DFT results

At the r2SCAN+U, with Pr³⁺ and U = 5 eV level, NaPrF₄ (P1) (U: 5, valence: 3) shows an energy gap E_g including the 4f states at the r2SCAN+U level of 5.77 eV.